Calculated properties

1. Nb2Li2Se3S (P3m1, #156), -3% [11-20] uniaxial strain: HSE06 (remark: without LO-TO splitting) highest zone-center phonon 430 cm⁻¹
2. CuCsSe (Cmcm, #63), +1.2% [100] uniaxial strain: PBEsol (remark: without LO-TO splitting) highest zone-center phonon 339 cm⁻¹